Relaxed structures from a DFT study of an ordered monolayer of the amine C8H19N (R-NH2 → RNH2*, R = octyl) on bare NiAl(110)

They can include metastable forms, forms that only their symmetry keeps from distorting, and reference structures, such as a clean host or a free molecule. Many lattices were held, and may come from another functional. Learned potentials proposed many of the starting structures, and made any amorphous part.

A slab (8 Al, 8 C, 19 H, 1 N and 8 Ni atoms), relaxed in rev-vdW-DF2 with the first 8 atoms held:
44
Lattice="-2.8575 4.0411 0 -2.8575 -4.0411 0 0 0 36" pbc="T T F"
Ni -2.857 -2.02 1
Al -4.286 0 1
Al -1.429 0 1
Ni -2.857 2.021 1
Al -1.429 -2.021 3.021
Ni -2.857 0 3.021
Ni 0 0 3.021
Al -1.429 2.021 3.021
Al -4.287 0.013 5.032
Ni -2.881 -2.024 5.053
Al -1.428 -0.011 5.057
Ni -2.834 2.017 5.055
Ni -5.687 0.005 6.963
Ni -2.888 0.01 6.959
Al -1.43 -1.994 7.152
Al -4.28 -1.989 7.355
H -1.268 0.537 9.274
N -1.479 1.539 9.435
H -2.473 1.586 9.7
H -2.475 -1.748 10.018
H -4.087 0.118 10.222
C -3.467 -1.926 10.481
C -4.022 -0.625 11.04
H -3.324 -2.651 11.303
H -5.06 -0.789 11.392
H -2.131 0.052 11.846
H -3.747 1.964 12.146
C -3.165 -0.123 12.203
C -3.686 1.14 12.882
H -3.084 -0.924 12.962
H -4.723 0.967 13.228
H -1.789 1.749 13.728
H -0.528 -0.381 14.076
C -2.827 1.57 14.071
H -2.765 0.735 14.793
C -3.344 2.814 14.788
H -1.531 -1.399 15.113
H -4.313 -0.666 15.674
H -3.073 -2.771 16.021
C -2.5 3.209 16
C -3.02 -3.628 16.712
H -2.465 2.363 16.709
H -1.179 0.246 17.108
H -2.376 -3.339 17.557

A slab (8 Al, 8 C, 19 H, 1 N and 8 Ni atoms), relaxed in rev-vdW-DF2 with the first 8 atoms held:
44
Lattice="5.7149 0 0 0 4.0411 0 0 0 36" pbc="T T F"
Al 1.429 0 1
Al 4.286 0 1
Ni 0 2.021 1
Ni 2.857 2.021 1
Ni 0 0 3.021
Ni 2.857 0 3.021
Al 1.429 2.021 3.021
Al 4.286 2.021 3.021
Al 4.287 0.001 5.036
Ni 2.846 2.02 5.046
Al 1.426 0.001 5.07
Ni 0.013 2.021 5.053
Ni 2.863 0.003 6.966
Ni 5.703 0.006 6.972
Al 4.284 2.031 7.138
Al 1.434 2.033 7.359
N 1.268 1.923 9.513
H 0.497 1.24 9.592
H 2.848 0.595 9.738
H 0.903 2.833 9.828
H 3.243 2.274 10.076
C 2.471 1.501 10.252
C 2.304 1.245 11.747
H 4.023 3.98 11.784
H 1.538 0.461 11.915
H 4.385 1.615 12.196
H 1.932 2.154 12.258
C 3.64 0.81 12.354
C 3.593 0.451 13.839
H 5.375 3.274 13.756
H 2.878 3.663 13.998
H 5.668 0.905 14.239
C 4.969 0.057 14.377
H 3.198 1.308 14.419
H 1.089 2.516 15.684
C 4.984 3.667 15.843
H 4.31 2.799 15.982
H 1.335 0.14 16.214
C 0.671 3.306 16.338
H 4.567 0.435 16.474
C 0.703 2.838 17.792
H 0.061 1.956 17.938
H 1.722 2.567 18.109
H 0.341 3.625 18.472

A slab (8 Al, 8 C, 19 H, 1 N and 8 Ni atoms), relaxed in rev-vdW-DF2 with the first 8 atoms held:
44
Lattice="-2.8575 4.0411 0 -2.8575 -4.0411 0 0 0 36" pbc="T T F"
Ni -2.857 -2.02 1
Al -4.286 0 1
Al -1.429 0 1
Ni -2.857 2.021 1
Al -1.429 -2.021 3.021
Ni -2.857 0 3.021
Ni 0 0 3.021
Al -1.429 2.021 3.021
Ni -2.877 -2.023 5.045
Al -4.288 0.01 5.038
Al -1.426 -0.011 5.052
Ni -2.836 2.016 5.057
Ni -5.696 -0.001 6.967
Ni -2.878 0.006 6.956
Al -1.438 -2 7.154
Al -4.271 -2.017 7.33
N -1.558 1.788 9.446
H -2.52 1.416 9.49
H -4.508 -0.191 9.738
H -0.93 1.005 9.672
C -4.239 -1.085 10.336
H -3.16 -0.992 10.56
H -3.28 2.778 11.333
C -2.214 2.905 11.612
H -2.294 -3.025 11.819
H -1.943 2.017 12.215
C -4.914 0.134 12.448
H -3.852 0.254 12.743
H -1.142 0.055 13.397
C -2.936 -3.886 13.697
H -2.972 -1.732 13.914
H -2.715 3.307 14.318
C -2.764 -2.623 14.54
H -4.562 1.51 14.85
H -1.863 1.347 15.462
C -3.661 -2.598 15.776
H -3.709 -0.449 16.005
H -0.594 0.553 16.399
C -3.498 -1.339 16.627
H -2.44 -1.246 16.937
H -2.603 2.616 17.579
C -4.397 -1.334 17.862
H -4.282 -0.407 18.446
H -4.161 -2.181 18.527

A slab (20 Al, 16 C, 38 H, 2 N and 20 Ni atoms), relaxed in rev-vdW-DF2 with the first 20 atoms held:
96
Lattice="-8.5724 8.0821 0 -2.8575 -4.0411 0 0 0 36" pbc="T T F"
Ni -2.857 -2.02 1
Al -4.286 0 1
Al -1.429 0 1
Ni -8.572 2.021 1
Ni -5.715 2.021 1
Ni -2.858 2.021 1
Al -10.001 4.041 1
Al -7.144 4.041 1
Al -4.286 4.041 1
Ni -8.572 6.062 1
Al -4.286 -2.021 3.021
Al -1.429 -2.021 3.021
Ni -5.715 0 3.021
Ni -2.857 0 3.021
Ni 0 0 3.021
Al -7.144 2.021 3.021
Al -4.286 2.021 3.021
Ni -8.572 4.041 3.021
Ni -5.715 4.041 3.021
Al -7.144 6.062 3.021
Al -4.292 -0.002 5.037
Ni -2.859 2.02 5.011
Ni -2.828 -2.015 5.072
Al -1.425 0.009 5.068
Ni -8.554 2.018 5.062
Ni -5.742 2.021 5.062
Al -9.991 4.035 5.05
Al -7.152 4.048 5.06
Al -4.287 4.034 5.06
Ni -8.588 6.07 5.057
Ni -5.697 -0.004 6.978
Ni -2.899 -0.004 6.963
Ni -11.395 4.047 6.968
Ni -8.58 4.033 6.999
Ni -5.723 4.025 6.971
Al -4.304 -2.048 7.162
Al -4.272 2.027 7.151
Al -7.147 6.047 7.171
Al -7.133 1.997 7.379
Al -9.992 6.05 7.383
H -1.58 -0.457 9.276
N -1.589 -1.479 9.443
N -7.207 2.023 9.511
H -5.098 4.12 9.494
H -7.992 2.675 9.647
H -2.547 -1.71 9.746
H -5.439 0.033 9.789
H -6.367 2.498 9.864
H -8.177 6.195 9.965
C -7.431 0.734 10.22
H -9.567 4.119 10.218
H -3.779 2.045 10.356
C -9.164 6.212 10.466
C -6.129 0.081 10.656
C -9.479 4.847 11.05
H -5.231 4.924 11.094
C -3.522 2.716 11.2
H -4.312 -1.968 11.317
H -9.117 6.968 11.272
H -5.644 0.704 11.432
H -7.452 4.289 11.512
H -10.472 4.877 11.542
H -2.747 0.017 11.767
H -4.405 2.736 11.872
C -2.343 2.135 11.98
H -9.092 2.358 12.043
C -8.413 4.408 12.051
C -2.641 0.762 12.58
H -4.927 -1.207 12.792
C -8.744 3.107 12.779
H -8.245 5.209 12.793
H -6.685 2.473 12.869
H -0.604 0.242 13.128
H -3.629 0.799 13.078
H -2.019 -1.825 13.393
H -5.262 4.508 13.391
H -9.598 3.273 13.464
C -1.606 0.285 13.599
C -7.554 2.546 13.556
C -1.94 -1.078 14.203
H -5.716 0.613 14.163
C -7.797 1.174 14.18
H -7.255 3.264 14.342
H -1.525 1.034 14.41
H -4.176 2.541 14.609
H -2.945 -1.029 14.664
H -8.486 6.46 14.809
C -6.56 0.61 14.88
H -5.78 5.272 14.899
C -9.497 6.534 15.244
C -3.904 3.237 15.419
H -9.76 5.543 15.648
H -6.263 1.286 15.701
H -5.849 -1.191 15.902
H -0.869 -0.845 16.091
H -4.713 3.209 16.167

A slab (20 Al, 16 C, 38 H, 2 N and 20 Ni atoms), relaxed in rev-vdW-DF2 with the first 20 atoms held:
96
Lattice="2.8575 8.0821 0 -5.7149 4.0411 0 0 0 36" pbc="T T F"
Ni -2.857 2.021 1
Ni 0 2.021 1
Al -4.286 4.041 1
Al -1.429 4.041 1
Al 1.429 4.041 1
Ni -2.857 6.062 1
Ni 0 6.062 1
Al -1.429 8.082 1
Al 1.429 8.082 1
Ni -2.858 10.103 1
Ni 0 0 3.021
Al -1.429 2.021 3.021
Ni -2.857 4.041 3.021
Ni 0 4.041 3.021
Al -4.286 6.062 3.021
Al -1.429 6.062 3.021
Al 1.429 6.062 3.021
Ni -2.857 8.082 3.021
Ni 0 8.082 3.021
Al -1.429 10.103 3.021
Ni -2.854 2.021 5.009
Al -1.427 4.04 5.047
Al -4.282 8.085 5.048
Al 1.426 8.081 5.032
Ni -2.856 10.099 5.013
Ni 0.028 2.019 5.055
Al -4.282 4.038 5.061
Ni -2.863 6.059 5.101
Ni -0.033 6.061 5.067
Al -1.435 8.083 5.063
Ni 0.011 4.045 6.968
Ni -2.839 4.061 6.976
Ni -2.867 8.063 6.996
Ni 0.014 8.092 6.964
Ni 2.833 8.078 6.954
Al -1.451 2.04 7.137
Al 1.463 6.056 7.127
Al -1.423 10.109 7.176
Al -4.341 6.067 7.401
Al -1.415 6.081 7.39
H -3.467 4.968 9.368
H -0.068 5.448 9.378
N -4.243 5.64 9.51
N -0.932 5.998 9.533
H 0.003 0.12 9.595
H -0.108 7.919 9.568
H -1.219 2.268 9.844
H -2.537 8.181 9.907
H -3.876 6.446 10.03
H -1.544 5.383 10.086
C -5.313 4.942 10.271
C -0.634 7.249 10.278
C -0.718 1.822 10.727
C -1.906 7.913 10.781
H -1.102 9.91 10.989
H -4.867 4.438 11.149
H 0.048 7.04 11.124
H -1.475 1.187 11.221
H 0.313 3.693 11.162
H -2.473 7.194 11.41
H -3.47 10.261 11.43
H -2.2 3.968 11.516
C -1.618 9.159 11.617
C -0.303 2.936 11.69
C -2.877 9.776 12.232
C -1.518 3.62 12.321
H -0.912 8.894 12.43
H 0.338 2.523 12.495
H -3.518 8.973 12.645
H -0.596 5.545 12.683
H -2.101 2.865 12.882
H -4.719 3.465 12.959
H -3.114 5.735 13.074
H 1.338 7.905 13.076
C -1.174 4.786 13.245
C -2.57 10.786 13.339
C -2.402 5.446 13.875
C 1.91 7.445 13.905
H -0.501 4.429 14.049
H -1.526 7.41 14.079
H -2.037 10.267 14.161
H 1.236 6.694 14.36
H 0.042 1.199 14.464
H -2.937 4.707 14.501
H -4.005 7.66 14.55
C -2.064 6.681 14.712
H 0.4 9.669 14.729
C -0.611 0.441 14.937
C -3.292 7.346 15.331
H -1.355 6.393 15.511
C 1.01 9.205 15.523
H 2.845 8.074 15.752
H -3.02 8.241 15.913
H -3.823 6.654 16.006
H 0.369 8.479 16.049
H -1.575 1.912 16.24

A slab (20 Al, 16 C, 38 H, 2 N and 20 Ni atoms), relaxed in rev-vdW-DF2 with the first 20 atoms held:
96
Lattice="2.8575 8.0821 0 -5.7149 4.0411 0 0 0 36" pbc="T T F"
Ni -2.857 2.021 1
Ni 0 2.021 1
Al -4.286 4.041 1
Al -1.429 4.041 1
Al 1.429 4.041 1
Ni -2.857 6.062 1
Ni 0 6.062 1
Al -1.429 8.082 1
Al 1.429 8.082 1
Ni -2.858 10.103 1
Ni 0 0 3.021
Al -1.429 2.021 3.021
Ni -2.857 4.041 3.021
Ni 0 4.041 3.021
Al -4.286 6.062 3.021
Al -1.429 6.062 3.021
Al 1.429 6.062 3.021
Ni -2.857 8.082 3.021
Ni 0 8.082 3.021
Al -1.429 10.103 3.021
Ni -2.854 2.019 5.023
Al -1.43 4.041 5.047
Ni 0 6.063 5.02
Ni -2.858 10.103 5.024
Ni 0.024 2.021 5.068
Al -4.289 4.037 5.064
Al 1.429 4.044 5.067
Ni -2.883 6.061 5.063
Al -1.424 8.081 5.055
Al 1.428 8.081 5.061
Ni -2.864 4.039 6.982
Ni -0.005 4.033 6.98
Ni -2.846 8.084 6.975
Ni -0.002 8.073 7.005
Ni 2.856 8.08 6.99
Al -1.443 2.017 7.15
Al -1.42 6.047 7.139
Al 1.43 6.051 7.202
Al -1.429 10.106 7.189
Al -4.277 6.05 7.462
N -4.268 6.276 9.518
H 1.097 3.196 9.639
H -5.266 4.424 9.713
H -0.859 6.833 9.782
H -1.251 2.262 9.888
H -3.277 6.305 9.862
H -2.341 8.735 9.971
C -5.087 5.323 10.331
N -1.499 6.923 10.584
C -0.7 1.886 10.773
C -1.771 8.35 10.839
H -0.847 8.962 10.889
H -1.319 1.071 11.189
H -4.502 5.008 11.213
H 0.029 3.843 11.412
H -2.424 4.051 11.412
H -1.025 6.5 11.39
H 1.953 6.182 11.46
C -0.576 3.003 11.811
H -3.442 7.848 12.109
C -2.578 8.538 12.117
H -2.214 10.675 12.181
C -1.933 3.544 12.264
C -3.067 9.977 12.29
H -2.586 2.691 12.534
H -0.023 2.62 12.69
H 0.639 7.754 12.935
H -1.962 8.245 12.991
H -1.234 5.378 13.202
H -3.727 5.522 13.202
C -1.843 4.49 13.463
C 1.957 6.187 13.631
H 2.176 8.339 13.582
H 1.152 5.44 13.777
C 1.373 7.594 13.752
C -3.204 4.947 13.989
H -3.833 4.056 14.189
H -1.293 3.986 14.282
H -0.583 9.44 14.342
H -3.037 10.057 14.454
H -1.929 1.937 15.046
H 0.689 2.792 15.042
H -2.511 6.696 15.055
C 0.698 7.874 15.094
C 0.115 9.285 15.186
C -3.121 5.795 15.258
H -0.105 7.129 15.263
C -4.494 6.214 15.784
H 1.428 7.723 15.913
H -2.579 5.228 16.038
H -5.123 5.333 15.994
C -0.608 9.565 16.502
H -1.016 10.588 16.531
H -1.448 8.865 16.65
H -4.417 6.801 16.712
H 0.073 9.452 17.361
